According to rev-vdW-DF2, an atomic N adlayer on the Si-terminated NiSi2(111) surface (nitrogen coverage 5.9 nm⁻²) (remark: this method missed its lab check on pure metals; the layer reconstructs the surface, and other reconstructions may be lower) has a layer adsorption energy per N atom, referenced to NH3(g) minus 3/2 H2(g), exothermic negative of 0.96 eV.
According to RPBE on rescaled rev-vdW-DF2 geometries, an N-atom adlayer on NiAl(110) (Al/Ni-terminated) (nitrogen coverage 5.7 nm⁻²) (remark: the same calculation in rev-vdW-DF2 missed its lab check on pure metals) has a layer adsorption energy per N atom, referenced to NH3(g) minus 3/2 H2(g), exothermic negative of 1.07 eV.